First-principles data

Crystal	Space group	System	Method	Result
TiAl3-type Pd3V	-	W_V defect, 1 in 8	r2SCAN	lattice constant a 3.852 Å; c-axis lattice parameter 7.825 Å; average distance from the dopant site to its 12 nearest neighbors 2.730 Å; per-atom volume change ΔV/V0 0.574 %
RhAl3	P63/mmc	-	r2SCAN	lattice constant a 4.255 Å; c-axis lattice parameter 7.745 Å
CrCu7	Fm-3m	Zn substituting for Cu (next to 2 Cr and 10 Cu), 1 in 28	r2SCAN	lattice constant a 7.272 Å; average distance from the dopant site to its 12 nearest neighbors 2.587 Å; per-atom volume change ΔV/V0 0.511 %
BCu12O26Sc13	R-3, #148	-	r2SCAN	lattice constant a 11.69 Å; c-axis lattice parameter 16.82 Å
GaAlBN3	Cmc21	-	HSE06	lattice constant a 2.938 Å; lattice parameter b 15.42 Å; c-axis lattice parameter 4.792 Å
La3Se6Y2	C2/m, #12	-	r2SCAN+D3(BJ)	lattice constant a 7.265 Å; lattice parameter b 4.195 Å; c-axis lattice parameter 20.50 Å
BaLaPd2Sb2	P-3m1, #164	P_Sb defect, 1 in 8	r2SCAN	lattice constant a 4.564 Å; c-axis lattice parameter 9.075 Å; average distance from the dopant site to its 3 nearest neighbors 2.443 Å; per-atom volume change ΔV/V0 -2.213 %
Zn2InPN4	Pmn21	Fe substituting for Zn, 1 in 8	HSE06	lattice constant a 6.369 Å; lattice parameter b 5.552 Å; c-axis lattice parameter 5.228 Å; average distance from the dopant site to its 4 nearest neighbors 2.057 Å; per-atom volume change ΔV/V0 0.311 %